DFT results

Within r2SCAN molecular dynamics, the recoil ejection of HfF from the surface of amorphous HfO2 bearing F, in a rearranged configuration (outward-normal kick to HfF (2× Hf-O, 3× Hf-F surface bonds, Hf at −1.90 Å relative to the highest atom), 1.19 nm² cell area, 0 K, one trajectory, 17.19 eV recoil, fragment comprising the kicked atoms and ligands that remained bound to them, less any that dissociated) (remark: a learned potential made the glass) is found to have a sum of the atomic-sphere magnetic moments of the departing fragment at 168.64 fs of 0.00 Bohr magnetons and a sum of the atomic-sphere magnetic moments of the departing fragment at 215.41 fs of 0.00 Bohr magnetons.